DFT results

At the r²SCAN+rVV10 level, the reaction Hf-O + HCl → Hf-Cl + H-O of one molecule with one Hf-O bond in HfSiO4 with an amorphous structure (at one 2.11 Å bond picked as typical, with the attacked Hf bonded to 6 O, and the leaving O to 1 Si and 2 Hf at angles of 92° and 135° to the bond, in the product) (remark: a learned potential made the glass; other bonds change too; the attacked bond doesn't fully break) shows an internuclear distance r between the attacked hafnium and the leaving oxygen of 2.39 Å, a d(Hf–Cl) between the attacked atom and the Cl from the molecule of 2.60 Å, a r(Cl_mol···H_transferred) of 1.85 Å and a d(O_leaving–H_transferred) of 1.00 Å.